Simulation summary

When MnFeIr2 (Cmcm) is calculated with r2SCAN meta-GGA, the calculated density is 15.22 g/cm3, the decomposition energy ΔEd (compound minus competing phases) is 63 meV/atom, the energy of cohesion is 5.81 eV per atom and the DOS at EF is 0.63 per eV per atom.
When Zn₄PSeSBr (I4̄, #82) is calculated with r2SCAN meta-GGA, the calculated density is 4.53 g/cm3, the decomposition energy ΔEd (compound minus competing phases) is 10 meV/atom and the energy of cohesion is 2.74 eV per atom.
We ran r2SCAN+rVV10 on ScGe₂Te₄ (R3̄m, #166) (spin polarization neglected) and found that its calculated density is 5.82 g/cm3, its energy of cohesion is 3.71 eV per atom and its DOS at EF is 0.304 per eV per atom.
We ran r2SCAN meta-GGA on Co5Al3 (Cmmm) and found that its calculated density is 6.83 g/cm3, its decomposition energy ΔEd (compound minus competing phases) is 26 meV/atom, its energy of cohesion is 4.68 eV per atom and its DOS at EF is 0.21 per eV per atom.
We ran r2SCAN+U on MnMg₄O₅ (I4/m, #87) and found that its calculated density is 3.98 g/cm3 and its decomposition energy ΔEd (compound minus competing phases) is 18 meV/atom.
We ran r2SCAN meta-GGA on Ta3CdP2S2 (P-62m) and found that its calculated density is 8.93 g/cm3, its decomposition energy ΔEd (compound minus competing phases) is 11 meV/atom, its energy of cohesion is 5.69 eV per atom and its DOS at EF is 0.23 per eV per atom.
We ran r2SCAN meta-GGA on Hf₄AsN₄Te (Pmmm, #47) and found that its calculated density is 8.74 g/cm3, its energy of cohesion is 6.52 eV per atom and its DOS at EF is 0.19 per eV per atom.
When Y2O2Se (P-3m1) is calculated with r2SCAN meta-GGA, the calculated density is 5.54 g/cm3, the decomposition energy ΔEd (compound minus competing phases) is -87 meV/atom and the energy of cohesion is 6.71 eV per atom.
When GdGe26Si26Bi (R3m) is calculated with HSEsol, the calculated density is 4.29 g/cm3 and the decomposition energy ΔEd (compound minus competing phases) is 90 meV/atom.
We ran r2SCAN meta-GGA on BeSiAsP (Cc, #9) and found that its calculated density is 3.34 g/cm3, its decomposition energy ΔEd (compound minus competing phases) is 4 meV/atom and its energy of cohesion is 4.05 eV per atom.
When Tl₃Pd₅ (Pmma, #51) is calculated with r2SCAN meta-GGA, the calculated density is 12.86 g/cm3, the energy of cohesion is 3.59 eV per atom and the DOS at EF is 0.329 per eV per atom.
We ran r2SCAN+rVV10 on NbO₅As (P4/n, #85) and found that its calculated density is 4.79 g/cm3, its decomposition energy ΔEd (compound minus competing phases) is -53 meV/atom and its energy of cohesion is 5.60 eV per atom.
When VAuO₄ (C2/c, #15) is calculated with r2SCAN meta-GGA, the calculated density is 5.61 g/cm3, the decomposition energy ΔEd (compound minus competing phases) is 27 meV/atom and the energy of cohesion is 4.72 eV per atom.
When GeSbTe2I (P321) is calculated with r2SCAN+rVV10, the calculated density is 5.71 g/cm3, the decomposition energy ΔEd (compound minus competing phases) is 39 meV/atom and the energy of cohesion is 2.81 eV per atom.
We ran r2SCAN meta-GGA on Zn₃Pt₃IrLi (R3̄m, #166) and found that its calculated density is 15.00 g/cm3, its decomposition energy ΔEd (compound minus competing phases) is 41 meV/atom, its energy of cohesion is 4.29 eV per atom and its DOS at EF is 0.36 per eV per atom.
We ran r2SCAN meta-GGA on BiAg₂Th₅ (I4/mcm, #140) and found that its calculated density is 11.19 g/cm3, its decomposition energy ΔEd (compound minus competing phases) is 114 meV/atom, its energy of cohesion is 4.86 eV per atom and its DOS at EF is 1.24 per eV per atom.
When Pd₂₄CuEr₄Na₃O₃₂ (Imm2, #44) is calculated with GGA-PBEsol, the calculated density is 8.61 g/cm3, the decomposition energy ΔEd (compound minus competing phases) is 21 meV/atom and the DOS at EF is 0.19 per eV per atom.
In the lab, SnS2 (P-3m1) shows a density of 4.5 g/cm³ (288 to 298 K) and a cohesive energy of 3.49 eV per atom (heats of formation). When SnS₂ (P3̄1c, #163) is calculated with r2SCAN+rVV10, the calculated density is 4.15 g/cm3, the decomposition energy ΔEd (compound minus competing phases) is 14 meV/atom and the energy of cohesion is 3.71 eV per atom.
When Dy2CdO2(BH4)2Br2 (P-3) is calculated with r2SCAN+rVV10, the calculated density is 5.20 g/cm3.
When Zn3V2O8 (Cmce) is measured, the density is 5000 kg/m³. When Zn3V2O8 (P-1) is calculated with r2SCAN meta-GGA, the calculated density is 4.43 g/cm3, the decomposition energy ΔEd (compound minus competing phases) is 24 meV/atom and the energy of cohesion is 4.93 eV per atom.
Experimentally, SO3 (P21/c) has a density of 2.42 g/cm³ (asbestos-like form). Experimentally, SO3 (phase not stated) has a cohesive energy of 1480.8 kJ/mol (enthalpy of atomisation at 298 K). We ran r2SCAN meta-GGA on beta-SO₃ and found that its calculated density is 2.39 g/cm3 and its energy of cohesion is 3.99 eV per atom.
Experimentally, Sc2Te3 (phase not stated) has a density of 5.29 g/cm³ and a cohesive energy of 4.38 eV per atom (heats of formation). We ran r2SCAN+rVV10 on Sc₂Te₃ (P2/m, #10) (spin polarization neglected) and found that its calculated density is 5.25 g/cm3 and its energy of cohesion is 4.60 eV per atom.
We ran r2SCAN meta-GGA on Tc₇Zr₄Ge₆ (Im3̄m, #229) and found that its calculated density is 8.93 g/cm3, its decomposition energy ΔEd (compound minus competing phases) is 114 meV/atom, its energy of cohesion is 5.77 eV per atom and its DOS at EF is 0.81 per eV per atom.
Measurements on BCN (hexagonal) find a density of 2.257 g/cm³ (powder, X-ray density, sample 1 of 3, X-ray diffraction). We ran r2SCAN+rVV10 on BCN (Pm, #6) and found that its calculated density is 2.33 g/cm3, its decomposition energy ΔEd (compound minus competing phases) is 109 meV/atom and its energy of cohesion is 7.10 eV per atom.
When Au₂₁Ag₂Ba₄Cs₂ (C2/m, #12) is calculated with r2SCAN meta-GGA, the calculated density is 11.98 g/cm3, the decomposition energy ΔEd (compound minus competing phases) is 51 meV/atom, the energy of cohesion is 3.41 eV per atom and the DOS at EF is 0.43 per eV per atom.
When Be₃N₄Te (I4̄2m, #121) is calculated with r2SCAN meta-GGA, the calculated density is 4.80 g/cm3 and the energy of cohesion is 4.59 eV per atom.
When Sr3Sn4Se (I4/mcm) is calculated with r2SCAN+rVV10, the calculated density is 5.61 g/cm3, the decomposition energy ΔEd (compound minus competing phases) is -3 meV/atom, the energy of cohesion is 3.87 eV per atom and the DOS at EF is 0.07 per eV per atom.
When AlPt₉ (P6̄2m, #189) is calculated with GGA-PBEsol, the calculated density is 19.89 g/cm3, the decomposition energy ΔEd (compound minus competing phases) is 30 meV/atom and the DOS at EF is 1.30 per eV per atom.
We ran r2SCAN meta-GGA on Au₂Ta (Immm, #71) and found that its calculated density is 18.57 g/cm3, its energy of cohesion is 4.99 eV per atom and its DOS at EF is 0.33 per eV per atom.
When Sr₃Po₂Br₂ (R3̄m, #166) is calculated with r2SCAN+rVV10, the calculated density is 5.21 g/cm3, the decomposition energy ΔEd (compound minus competing phases) is 38 meV/atom and the energy of cohesion is 3.96 eV per atom.
When PbTi14Sn4TcO40 (P-1) is calculated with r2SCAN meta-GGA, the calculated density is 5.26 g/cm3, the decomposition energy ΔEd (compound minus competing phases) is 57 meV/atom and the energy of cohesion is 6.15 eV per atom.
We ran r2SCAN meta-GGA on Rh₁₅OsAs₈ (P4̄2m, #111) and found that its calculated density is 10.48 g/cm3, its decomposition energy ΔEd (compound minus competing phases) is 57 meV/atom, its energy of cohesion is 5.14 eV per atom and its DOS at EF is 0.41 per eV per atom.